At the PBEsol level, Mo self-diffusion along the Σ3 (112)[1-10] symmetric tilt grain boundary in bcc Mo (remark: the same calculation in r2SCAN missed its lab check) shows a vacancy formation energy E_v^f (Mo) of 2.69 eV and a Mo self-interstitial formation energy of 5.25 eV.